DFT results

According to r2SCAN on HSE06 geometries, the Al_La-V_O associate in A-lanthanum oxide (charge -2, spin 1, on the O site with 4 La at a mean 2.39 Å, about C1 symmetry, nucleus: La with 6 O at 2.38 to 2.84 Å, with the most spin) (remark: hardly checked against measurements for such a metal; the ground state is unsure; probably depends on the cell's size; the orbital term is left out, and may be large; the isotropic part lacks core polarization) has an A_iso(¹³⁹La) of 47.7 MHz and a b(¹³⁹La) (A∥ = a_iso + 2b) of 6.83 MHz.